cubic ScPt3 (100)/rhombohedral Th3N4 (0001) interface by r2SCAN+rVV10 (remark: this method failed a lab check: work of separation) → ideal work of separation 2.00 J/m2
rhombohedral LaCuO2 (01-12)/rhombohedral CuGaO2 (01-12) interface, fit 2 by r2SCAN+rVV10 → ideal work of separation 0.948 J/m2, shortest interatomic distance across the interface 1.95 angstrom, interface dipole potential step ΔV -1.15 eV
fcc Ni (111)/orthorhombic TaNi3 (001) interface by r2SCAN+rVV10 → ideal work of separation 4.71 J/m2, shortest interatomic distance across the interface 2.36 angstrom, work function of Ni minus that of TaNi3 -0.00563 eV
tetragonal BaCu2O2 (101)/hexagonal BN (0001) interface by r2SCAN+rVV10 → ideal work of separation 0.315 J/m2, shortest interatomic distance across the interface 3.19 angstrom, interface dipole potential step ΔV -0.0280 eV
cubic Ca (111)/rhombohedral KErS2 (0001) interface by r2SCAN+rVV10 (remark: this method failed a lab check: work of separation) → ideal work of separation 0.140 J/m2
rhombohedral NaScO2 (0001)/hexagonal ZnO (0001)A interface, fit 2 by r2SCAN+rVV10 → ideal work of separation 1.70 J/m2, shortest interatomic distance across the interface 2.03 angstrom, interface dipole potential step ΔV -3.57 eV
cubic NiAl (110)/trigonal GaAsO4 (01-12) interface by r2SCAN+rVV10 (remark: this method failed a lab check: work of separation) → ideal work of separation 1.38 J/m2
PbF2 (111) (fluorite type)–Cu3Au (111) interface by r2SCAN+rVV10 (remark: this method failed a lab check: a work of adhesion's change between two substrates) → ideal work of separation 0.650 J/m2, W_ad (capped at 2γ_metal) 0.649 J/m2, wetting angle 127 °
M'-GdTaO4 (11-1)/orthorhombic Ag2GeS3 (100) interface by r2SCAN+rVV10 → ideal work of separation 0.367 J/m2, shortest interatomic distance across the interface 2.44 angstrom, interface dipole potential step ΔV -0.0159 eV
face-centered cubic Ag (111)/rhombohedral B (01-12) interface, fit 4 by r2SCAN+rVV10 (remark: this method failed a lab check: work of separation) → ideal work of separation 2.16 J/m2
Ir(111) on Ta2O5(111) (B-type pentoxide structure) by r2SCAN+rVV10 (remark: this method failed a lab check: a work of adhesion's change between two substrates) → ideal work of separation 1.32 J/m2, W_ad (capped at 2γ_metal) 1.32 J/m2, wetting angle 123 °
rhombohedral Sb2Te3 (0001)/cubic HfO2 (111) interface by r2SCAN+rVV10 → ideal work of separation 0.315 J/m2, shortest interatomic distance across the interface 3.30 angstrom, interface dipole potential step ΔV -0.0253 eV
hexagonal NbSi2 (0001)/hexagonal CuS (0001) interface by r2SCAN+rVV10 → ideal work of separation 2.01 J/m2, shortest interatomic distance across the interface 2.29 angstrom
fcc Pt (111)/hexagonal Ta4AlC3 (0001) interface by r2SCAN+rVV10 → ideal work of separation 5.96 J/m2, shortest interatomic distance across the interface 2.52 angstrom, work function of Pt minus that of Ta4AlC3 0.927 eV
I4/mmm Ca4Bi2O(001) on Pm-3m BaSnO3(100) by r2SCAN+rVV10 → ideal work of separation 1.54 J/m2, shortest interatomic distance across the interface 2.36 angstrom, interface dipole potential step ΔV 0.587 eV
monoclinic Ir4Si5 (001)/rhombohedral LaSb5O12 (10-11) interface by r2SCAN+rVV10 (remark: this method failed a lab check: work of separation) → ideal work of separation 2.67 J/m2
hexagonal Ru (10-10)/β′-NbRu (101) interface, fit 3 by r2SCAN+rVV10 → ideal work of separation 5.45 J/m2, shortest interatomic distance across the interface 2.45 angstrom, work function of Ru minus that of NbRu 0.363 eV
hexagonal Nd2O3 (0001)/hexagonal ZnO (0001)B interface, fit 2 by r2SCAN+rVV10 → ideal work of separation 1.46 J/m2, shortest interatomic distance across the interface 2.21 angstrom
chalcopyrite AgGaTe2 (101)/hexagonal GaN (11-20) interface by r2SCAN+rVV10 → ideal work of separation 0.791 J/m2, shortest interatomic distance across the interface 1.95 angstrom, interface dipole potential step ΔV 0.203 eV
Ruddlesden-Popper Ba2ZrS4 (001)/tetragonal AlInAs2 (100) [zincblende (110)] interface, fit 3 by r2SCAN+rVV10 → ideal work of separation 0.526 J/m2, shortest interatomic distance across the interface 2.30 angstrom, interface dipole potential step ΔV -2.13 eV
trigonal MgBr2 (0001)/tetragonal Si3Ge (210) [diamond structure (310)] interface by r2SCAN+rVV10 → ideal work of separation 0.131 J/m2, shortest interatomic distance across the interface 3.29 angstrom, interface dipole potential step ΔV -0.250 eV
orthorhombic SrCaSi (100)/tetragonal BaHI (001) interface by r2SCAN+rVV10 → ideal work of separation 0.304 J/m2, shortest interatomic distance across the interface 3.39 angstrom, interface dipole potential step ΔV -0.472 eV
Pnma PtSi(011) on Pna21 CdP2(100) by r2SCAN+rVV10 (remark: this method failed a lab check: work of separation) → ideal work of separation 1.36 J/m2
rhombohedral Ni3S2 (01-12)/hexagonal Hf5Ge3 (10-10) interface by r2SCAN+rVV10 → ideal work of separation 4.03 J/m2, shortest interatomic distance across the interface 2.26 angstrom, work function of Ni3S2 minus that of Hf5Ge3 0.782 eV